pristine Cu(111), reaction [CH3S]* + Ru(EtCp)2 → EtCp* + [CH3S]Ru(EtCp) (Ru(EtCp)2 = bis(ethylcyclopentadienyl)ruthenium) at a full inhibitor layer of methanethiol (bound by MeSH → CH3S* + ½ H2; 6.1 per nm²), less one molecule per cell,, 10 Pa gas pressure, 1.48 nm² cell by transition-state theory on rev-vdW-DF2//r2SCAN+rVV10 (remark: not checked against measurements; a lower path may exist; from a constrained structure, not a true saddle; the products lie above the transition state; with estimated vibrations) => log10 of the rate constant of the reaction from the adsorbed state in s⁻¹ (250 °C) -12.6
bare Ru(0001), reaction [C7H5O]* + Ru(EtCp)2 → EtCp* + [C7H5O]Ru(EtCp)* (Ru(EtCp)2 = bis(ethylcyclopentadienyl)ruthenium) at a full inhibitor layer of benzaldehyde (bound by benzaldehyde → C7H5O* + ½ H2; 2.5 per nm²), less one molecule per cell,, 1.57 nm² cell, gas at 10 Pa by transition-state theory on rev-vdW-DF2//r2SCAN+rVV10 (remark: not checked against measurements; with estimated vibrations) => log10 of the rate constant of the reaction from the adsorbed state in s⁻¹ (250 °C) -12.5
amorphous Si3N4, surface groups: 4.3 NH2/nm² + 4.3 NH/nm², reaction N-H* + Ru(cymene)(chd) → N-Ru(chd)(cymene·H)* (Ru(cymene)(chd) = (1,3-cyclohexadiene)(p-cymene)ruthenium), 10 Pa gas pressure, 1.16 nm² cell by transition-state theory on HSE06-D3(BJ)//r2SCAN+rVV10 (remark: r2SCAN+rVV10 missed its lab check on sticking probabilities; a lower path may exist; crowded by its periodic images; its edge-sharing tetrahedra may be unusually reactive; one patch of a glass that a learned potential made; the saddle may be that of another motion; the slab has a lower form; with estimated vibrations) => log10 of the rate constant of the reaction from the adsorbed state in s⁻¹ (250 °C) -3.6
amorphous Al2O3 with 7.2 OH per nm², reaction [C2H3O2]* + MoO2Cl2 → Cl* + [C2H3O2]MoO2Cl* at a full inhibitor layer of acetic acid (bound by AcOH + OH* → C2H3O2* + H2O; 5.4 per nm²), less one molecule per cell,, 1.11 nm² cell, gas at 10 Pa by transition-state theory on HSE06-D3(BJ)//r2SCAN+rVV10 (remark: not checked against measurements; one patch of a glass that a learned potential made; the reference layer relaxed to a lower form; the slab has a lower form; with estimated vibrations) => log10 of the rate constant of the reaction from the adsorbed state in s⁻¹ (400 °C) 1.9
pristine W(110), reaction Mo(NtBu)2(NMe2)2 → Mo(NtBu)(NMe2)2* + NtBu* (Mo(NtBu)2(NMe2)2 = bis(tert-butylimido)bis(dimethylamido)molybdenum) at a full inhibitor layer of butanal (bound by butanal → C4H7O* + ½ H2; 4.0 per nm²), 10 Pa gas pressure, 1.48 nm² cell by transition-state theory on rev-vdW-DF2//r2SCAN+rVV10 (remark: not checked against measurements; from a constrained structure, not a true saddle; its electronic state is in doubt; with estimated vibrations) => log10 of the rate constant of the reaction from the adsorbed state in s⁻¹ (250 °C) -55.6
amorphous Si2N2O (1.7 NH2/nm², 3.4 OH/nm², 3.4 NH/nm²), reaction GeH4 → GeH3* + H* (with the H going to the surface's N or O, opening one of the surface's Si-N bonds), 10 Pa gas pressure, 1.18 nm² cell by transition-state theory on rev-vdW-DF2//r2SCAN+rVV10 (remark: this method missed its lab check on sticking probabilities; an unconfirmed saddle; its edge-sharing tetrahedra may be unusually reactive; one patch of a glass that a learned potential made; the slab has a lower form; with estimated vibrations) => log10 of the rate constant of the reaction from the adsorbed state in s⁻¹ (250 °C) -4.1
a-SiO2 with a surface OH coverage of 4.1 per nm², reaction O-H* + HfCl4 → O-HfCl3* + HCl at a full inhibitor layer of 1,2,4-triazole (bound by triazole + OH* → C2H2N3* + H2O; 3.4 per nm²), 10 Pa gas pressure, 1.45 nm² cell by transition-state theory on ωB97M-V//r2SCAN+rVV10 (remark: not checked against measurements; one patch of a glass that a learned potential made; the slab has a lower form; with estimated vibrations) => log10 of the rate constant of the reaction from the adsorbed state in s⁻¹ (250 °C) -10.8
amorphous MoO3 with 4.1 OH per nm² (a model of molybdenum's native oxide), reaction MoOF4 → MoOF3* + F*, 1.46 nm² cell, gas at 10 Pa by transition-state theory on rev-vdW-DF2//r2SCAN+rVV10 (remark: this method missed its lab check on sticking probabilities; from a constrained structure, not a true saddle; one patch of a glass that a learned potential made; with estimated vibrations) => log10 of the rate constant of the reaction from the adsorbed state in s⁻¹ (250 °C) 2.2
pristine Mo(110), reaction [C4H4N]* + MoCl5 → Cl* + [C4H4N]MoCl4* at a full inhibitor layer of pyrrole (bound by pyrrole → C4H4N* + ½ H2; 4.6 per nm²), 10 Pa gas pressure, 1.54 nm² cell by transition-state theory on optB88-vdW//r2SCAN+rVV10 (remark: not checked against measurements; an unconfirmed saddle; each molecule is taken to wait as the bound ion; the adsorbed precursor is ionized, so this holds only at about one per cell; with estimated vibrations) => log10 of the rate constant of the reaction from the adsorbed state in s⁻¹ (400 °C) 0.4
Si(100) (2×1) reconstructed surface with every dimer atom capped by one H, reaction Hf(MeCp)2Me(OMe) → Hf(MeCp)2(OMe)* + Me* (opening one of the surface's Si-Si bonds; Hf(MeCp)2Me(OMe) = methoxo(methyl)bis(methylcyclopentadienyl)hafnium), 10 Pa gas pressure, 1.18 nm² cell by transition-state theory on optB88-vdW//r2SCAN+rVV10 (remark: r2SCAN+rVV10 missed its lab check on sticking probabilities; from a constrained structure, not a true saddle; with estimated vibrations) => log10 of the rate constant of the reaction from the adsorbed state in s⁻¹ (250 °C) -0.4
a-HfO2 with a surface OH coverage of 6.7 per nm², reaction [C5H7O2]* + HfCp(NMe2)3 → NMe2* + [C5H7O2]Hf(C5H5)(NMe2)2* (HfCp(NMe2)3 = (cyclopentadienyl)tris(dimethylamido)hafnium) at a full inhibitor layer of acetylacetone (enol) (bound by Hacac + OH* → C5H7O2* + H2O; 3.3 per nm²), less one molecule per cell,, 10 Pa gas pressure, 1.19 nm² cell by transition-state theory on rev-vdW-DF2//r2SCAN+rVV10 (remark: not checked against measurements; a higher saddle may lie on the way; from a constrained structure, not a true saddle; one patch of a glass that a learned potential made; with estimated vibrations) => log10 of the rate constant of the reaction from the adsorbed state in s⁻¹ (250 °C) -16.0
a-Ta2O5 with a surface OH coverage of 4.7 per nm², reaction MoOCl4 → MoOCl3* + Cl* (with one of the surface's O pulled off it and onto the Mo), 10 Pa gas pressure, 1.27 nm² cell by transition-state theory on HSE06-D3(BJ)//r2SCAN+rVV10 (remark: r2SCAN+rVV10 missed its lab check on sticking probabilities; a lower path may exist; includes a surface proton's move; one patch of a glass that a learned potential made; the slab has a lower form; with estimated vibrations) => log10 of the rate constant of the reaction from the adsorbed state in s⁻¹ (250 °C) 9.5
amorphous WO3 surface bearing 4.1 OH groups per square nanometer, a model of the native oxide on W metal, reaction Hf(NO3)4 → Hf(NO3)3* + NO3*, 10 Pa gas pressure, 1.46 nm² cell by transition-state theory on HSE06-D3(BJ)//r2SCAN+rVV10 (remark: r2SCAN+rVV10 missed its lab check on sticking probabilities; one patch of a glass that a learned potential made; the saddle covers only part of the step; with estimated vibrations) => log10 of the rate constant of the reaction from the adsorbed state in s⁻¹ (250 °C) 5.5
Cu2O(100) with 5.6×10¹⁴ cm⁻² bridging OH (copper native oxide model), reaction MoOCl4 → MoOCl3* + Cl*, 10 Pa gas pressure, 1.43 nm² cell by transition-state theory on rev-vdW-DF2//r2SCAN+rVV10 (remark: this method missed its lab check on sticking probabilities; a spin crossing wasn't calculated; an electron probably moves on adsorption) => log10 of the rate constant of the reaction from the adsorbed state in s⁻¹ (250 °C) 7.3
AlN(0001) with 0.75 ML NH2 + 0.25 ML NH3 on the surface Al atoms, reaction N-H* + HfCp2Cl2 → N-Hf(C5H5)Cl2* + CpH (with that N pulled off the surface, so that the unit has no bond to the surface; HfCp2Cl2 = dichlorobis(cyclopentadienyl)hafnium), 10 Pa gas pressure, 1.00 nm² cell by transition-state theory on HSE06-D3(BJ)//r2SCAN+rVV10 (remark: r2SCAN+rVV10 missed its lab check on sticking probabilities; a higher saddle may lie on the way; a lower path may exist; the polar slab has an unscreened field; with estimated vibrations) => log10 of the rate constant of the reaction from the adsorbed state in s⁻¹ (250 °C) -16.7
a-TiO2 with a surface OH coverage of 4.1 per nm², reaction [C2H3O2]* + MoO2Cl2 → Cl* + [C2H3O2]MoO2Cl* at a full inhibitor layer of acetic acid (bound by AcOH + OH* → C2H3O2* + H2O; 4.1 per nm²), less one molecule per cell,, 10 Pa gas pressure, 1.46 nm² cell by transition-state theory on ωB97M-V//r2SCAN+rVV10 (remark: not checked against measurements; from a constrained structure, not a true saddle; one patch of a glass that a learned potential made; with estimated vibrations) => log10 of the rate constant of the reaction from the adsorbed state in s⁻¹ (400 °C) 7.7